{"compound": "Mg2Ge2As3P", "space_group": "C2, no. 5", "system": "temperature: 600, bands: hse06, carriers: holes, doping: 19", "method": "r2SCAN's bands fitted to HSE06's (without spin-orbit coupling)", "band gap of the bands used, in HSE06 [eV]": 1.77}
{"compound": "Zn2Si2SbAs3", "space_group": "C2", "system": "temperature: 600, bands: hse06, carriers: holes, doping: 19", "method": "r2SCAN's bands fitted to HSE06's (without spin-orbit coupling)", "band gap of the bands used, in HSE06 [eV]": 1.38}
{"compound": "Zn4TeS3", "space_group": "Pmn2_1, no. 31", "system": "temperature: 600, bands: hse06, carriers: holes, doping: 19", "method": "r2SCAN's bands fitted to HSE06's (without spin-orbit coupling)", "band gap of the bands used, in HSE06 [eV]": 2.91}
{"compound": "CaBi2Se4", "space_group": "R-3m", "system": "temperature: 900, bands: hse06, carriers: electrons, doping: 19", "method": "r2SCAN's bands fitted to HSE06's (without spin-orbit coupling)", "band gap of the bands used, in HSE06 [eV]": 1.31}
{"compound": "Ba3BiBO3", "space_group": "P6_3/mmc, no. 194", "system": "temperature: 900, bands: hse06, carriers: holes, doping: 19", "method": "r2SCAN's bands fitted to HSE06's (without spin-orbit coupling)", "band gap of the bands used, in HSE06 [eV]": 2.29}
{"compound": "Ba3W2O9", "space_group": "R-3c, no. 167", "system": "temperature: 900, bands: hse06, carriers: electrons, doping: 19", "method": "r2SCAN's bands fitted to HSE06's (without spin-orbit coupling)", "band gap of the bands used, in HSE06 [eV]": 5.03}
{"compound": "CdZn3S4", "space_group": "Pmn2_1, no. 31", "system": "temperature: 600, bands: hse06, carriers: holes, doping: 19", "method": "r2SCAN's bands fitted to HSE06's (without spin-orbit coupling)", "band gap of the bands used, in HSE06 [eV]": 2.96}
{"compound": "BiGa2S4", "space_group": "P4/nnc, no. 126", "system": "temperature: 600, bands: hse06, carriers: electrons, doping: 19", "method": "r2SCAN's bands fitted to HSE06's (without spin-orbit coupling)", "band gap of the bands used, in HSE06 [eV]": 3.27}
{"compound": "chalcopyrite AgGaSe2", "space_group": "I-42d", "system": "temperature: 600, bands: hse06, carriers: holes, doping: 19", "method": "r2SCAN's bands fitted to HSE06's (without spin-orbit coupling)", "band gap of the bands used, in HSE06 [eV]": 1.39}